DFT results

Compound	Case	Method	Remark	Number of contacts per unit area between film Sc and electrode Mo atoms [per nm²]	Smallest interatomic separation between film-side Sc and electrode-side Mo [angstrom]	Average Sc–Mo contact length (Sc in the film, Mo in the electrode) [angstrom]
Mo(110)/w-Al0.67Sc0.33N(0001)/Mo(110) capacitor in short circuit	8 cation planes thick, ordered alloy with zigzag chains of the rarer cation, bcc Mo strained to fit the film, abrupt single-domain model, with Ru in place of the metal of the electrode's first plane at its top interface, polarized toward the top interface, at the interface that the polarization points away from	r²SCAN+rVV10	not checked against measurements; an electrode reconstructed	15.7	2.75	3.28